Compound, Symmetry, Theory, Result
LaP2Ti, #166, r²SCAN, plasma energy ħω_p 3.92 eV; RMS Fermi velocity 4.67 ×10⁵ m/s; figure of merit ρ0λ 15.7 ×10⁻¹⁶ Ω m²; lowest Drude plasma frequency 3.81 eV; maximum Drude plasma frequency 4.13 eV; resistivity scaling figure of merit ρλ for the best axis 14.0 ×10⁻¹⁶ Ω m²
Fe2IrNb, #123, r²SCAN, average Bader volume per Nb atom 12.6 Å³; average Bader volume per Fe atom 11.5 Å³; average Bader volume per Ir atom 19.3 Å³
C15H11NO2S, P-1, r²SCAN+rVV10, average volume per atom 10.0 Å³ per atom
CoIr2Ni8, #12, r²SCAN, absolute local spin moment on Co including SOC 2.09 μB; absolute local spin moment on Ni including SOC 0.79 μB; absolute local spin moment on Ir including SOC 0.53 μB; total ms (with SOC) 8.89 μB per formula unit